Computed values

Y$_2$CoIn in P4/mmm, No. 123 | r²SCAN | number of electrons in occupied 4d states per Y atom 2.2 | Y 4d-band center vs. E$_F$ (occupied states) -1.81 eV | number of electrons in occupied 3d states per Co atom 7.7 | Co 3d-band center vs. E$_F$ (occupied states) -2.06 eV | number of electrons in occupied 5s states per In atom 1.2 | In 5s-band center vs. E$_F$ (occupied states) -5.74 eV